DFT results

* Pd2AgZn in P4/mmm: PBEsol bulk modulus K 159 GPa
* Ba2AuN in R-3m, No. 166: MACE-MPA-0 (machine-learned potential) bulk modulus K 36 GPa